First-principles data

MACE-MPA-0 (machine-learned potential) gives a neutral Cd vacancy (next to 1 S and 3 Se) in Cd3S2Se (space group P3m1) (24-atom cell, from the pure elements) a formation energy of 2.6 eV. PET-OMAD-S (machine-learned potential) predicts that AlBN2 (space group #115) has a volume of 8 Å³/atom. DFT (LDA) gives a neutral Co vacancy in Heusler Co2MnSi (32-atom cell) a mean outward shift of the defect site's first shell of neighbours of -0.093 Å and a largest shift of a host atom of 0.143 Å. optB88-vdW gives Li2NaC3 (space group #44) (remark: doubtful: it includes the strain energy of another functional's geometry) an energy of mixing from LiC and NaC in the Immm structure of 42.10 meV/atom.